Computed values

LAK ΔSCF on r2SCAN geometries predicts that a W atom (bonded to 1 O at 1.85 Å and 7 W at 2.62 to 3.23 Å; 3.1 Å from the defect's centre; in the electrode's outer plane that the polarization points away from) at F on O's site (1.9 Å into the orthorhombic Hf0.5Zr0.5O2 from the electrode's outer plane that the polarization points away from) in a stack of orthorhombic Hf0.5Zr0.5O2 capacitor with W(001) electrodes and 6.0 excess oxygen atoms per nm² (remark: atoms' shifts narrowly missed their lab check; one small model of the interface; the stack has a lower, rebuilt form) has an EB(W 4f, with defect) − EB(W 4f, same atom without defect) of -0.25 eV.
PBEsol ΔSCF on r2SCAN geometries gives a defect pair of a W vacancy defect and S-site C in 2H-WS2 (2H polytype, at the measured lattice, charge -2, atom: W with 1 C at 2.25 Å and 5 S at 2.37 to 2.49 Å, 2.2 Å from the defect) (remark: such values missed their lab check, which had only other elements) a W 4f binding energy shift with respect to the pristine bulk of -0.92 eV.
r2SCAN ΔSCF on HSE06+D3(BJ) geometries predicts that a W atom (bonded to 6 Se at 2.52 Å; 3.2 Å into the monolayer WSe2 from the interface) in a stack of h-BN on monolayer WSe2 (remark: atoms' shifts narrowly missed their lab check; one small model of the interface) has a core-level W 4f binding-energy shift (relative to the mean line inside the monolayer WSe2) of 0.00 eV.
HSE06 ΔSCF on r2SCAN geometries gives a defect pair of an O interstitial and In-site W in InGaZnO4 (space group No. 10) (Ga and Zn ordered in rows, charge +1, on the In site with 6 O at 2.17 to 2.23 Å, atom: W with 7 O at 1.82 to 2.18 Å, part of the defect) (remark: such values missed their lab check, which had only other elements) a W 4f core-level shift with respect to W_Ga in the +3 charge state of -1.44 eV.
HSE06 ΔSCF on HSE06+D3(BJ) geometries gives a W atom (bonded to 5 Se at 2.49 to 2.53 Å and 2 W at 3.09 to 3.11 Å; 2.5 Å from the defect's centre; 3.1 Å into the monolayer WSe2 from the interface) at a Se vacancy (charge 0; 1.6 Å into the monolayer WSe2 from the interface) in a stack of amorphous HfO2 film on a monolayer of WSe2 (remark: atoms' shifts narrowly missed their lab check; one small model of the interface) an EB(W 4f, with defect) − EB(W 4f, same atom without defect) of 0.01 eV.
PBEsol ΔSCF on r2SCAN geometries gives a defect pair of a Se vacancy defect and Se-site N in 2H-WSe2 (space group No. 194) (2H polytype, at the measured lattice, charge -1, atom: W with 1 N at 1.99 Å and 4 Se at 2.52 to 2.54 Å, 2.0 Å from the defect) (remark: such values missed their lab check, which had only other elements; the ground state's spin is unsure) a W 4f binding energy shift with respect to the pristine bulk of -0.29 eV.